Calculated properties

We ran HISS on an O vacancy with added H near the interface of amorphous SiO2 on amorphous InGaZnO4 (model 2) (0.5 Å into the amorphous SiO2 from interface 2) (remark: one site in one model; shallow levels aren't counted; the passivant doesn't stay bonded at the defect; its depth differs with its charge) and found that its stable charge state at the a-InGaZnO₄ VBM is 3 e and its most stable charge state when EF lies at the CBM of a-InGaZnO₄ is 1 e.
When missing O atom with S added, near the boundary of amorphous Al₂O₃ on amorphous InGaZnO₄ (1.5 Å into the amorphous InGaZnO4 from interface 1) is calculated with TASK (remark: one site in one model; shallow levels aren't counted), the stable charge state at the a-InGaZnO₄ VBM is 2 e and the most stable charge state when EF lies at the CBM of a-InGaZnO₄ is 0.00 e.